Compound & Space group & System & Method & Strain normal to the (11-20) plane [%] \\
\hline
TaNbCo$_{3}$Cu$_{3}$ & P$\bar{6}$m2 & (11$\bar{2}$0)-plane biaxial strain: +1.2% & r2SCAN meta-GGA & -1.099 \\
InGaO$_{3}$ & R32 & (11$\bar{2}$0)-plane biaxial strain: -1.5% & DFT (PBE) & 1.306 \\
MnNiP & P-62m & +0.8% biaxial strain in the (11-20) plane & DFT (PBEsol) & -0.715 \\
PtNiAl$_{3}$ & P3m1 & (11$\bar{2}$0)-plane biaxial strain: -0.5% & DFT (PBEsol) & 0.381 \\
LuNi$_{5}$ & P6/mmm & (11$\bar{2}$0)-plane biaxial strain: +2.4% & DFT (PBEsol) & -1.831 \\
wurtzite InN & P63mc & -1.5% biaxial strain in the (11-20) plane & DFT (PBEsol) & 1.444 \\
YZn$_{3}$PAs$_{2}$ & P$\bar{6}$m2 & (11$\bar{2}$0)-plane biaxial strain: +2.25% & DFT-LDA & -1.943 \\
FeBC & P6$_{3}$mc & (11$\bar{2}$0)-plane biaxial strain: +0.5% & DFT (PBE) & -0.129 \\
NiPt & P3m1 & -1.6% biaxial strain in the (11-20) plane & DFT (PBE) & 1.531 \\
ordered Ga$_{0.5}$Al$_{0.5}$N & P3m1 & (11$\bar{2}$0)-plane biaxial strain: -1.6% & DFT (PBE) & 1.050 \\
Ti2CrCN2 & P-3m1 & -1.5% biaxial strain in the (11-20) plane & DFT (PBEsol) & 0.881 \\
GaAlP2 & R3m & -1.5% biaxial strain in the (11-20) plane & DFT (PBEsol) & 0.969 \\
ordered Ge$_{0.75}$Si$_{0.25}$ & P$\bar{3}$m1 & (11$\bar{2}$0)-plane biaxial strain: -1% & DFT-LDA & 0.536 \\
alpha-gallium sesquioxide & R$\bar{3}$c & (11$\bar{2}$0)-plane biaxial strain: -1% & DFT (PBE) & 0.782 \\
hcp elemental ruthenium & P6$_{3}$/mmc & (11$\bar{2}$0)-plane biaxial strain: -1.2% & DFT (PBEsol) & 0.788 \\
cadmium monosulfide & P6$_{3}$/mmc & (11$\bar{2}$0)-plane biaxial strain: +2% & DFT (PBE) & -2.060 \\
Cu$_{2}$CdSn & P$\bar{6}$m2 & (11$\bar{2}$0)-plane biaxial strain: -1.2% & DFT (PBE) & 1.823 \\
InNbC$_{2}$ & P6$_{3}$mc & (11$\bar{2}$0)-plane biaxial strain: +1.2% & DFT (PBEsol) & -1.057 \\
ordered Ga$_{0.25}$Al$_{0.75}$As & P$\bar{3}$m1 & (11$\bar{2}$0)-plane biaxial strain: -3.6% & DFT (PBEsol) & 4.160 \\
LiNiO$_{6}$Cl & P312 & (11$\bar{2}$0)-plane biaxial strain: +1% & DFT (PBE) & -0.373 \\
TaNbCN & P3m1 & (11$\bar{2}$0)-plane biaxial strain: -2.4% & DFT (PBEsol) & 4.135 \\
HfNi$_{2}$Sb & P6$_{3}$/mmc & (11$\bar{2}$0)-plane biaxial strain: -1.5% & DFT (PBE) & 1.451 \\
InGa$_{5}$N$_{6}$ & R3 & (11$\bar{2}$0)-plane biaxial strain: +1.6% & DFT (PBE) & -0.977 \\
ordered Ge$_{1.5}$Si$_{1.5}$N$_{4}$ & P3 & (11$\bar{2}$0)-plane biaxial strain: +1% & DFT (PBEsol) & -0.739 \\
Cu5Zn & P-3m1 & +1.2% biaxial strain in the (11-20) plane & DFT (PBEsol) & -1.111 \\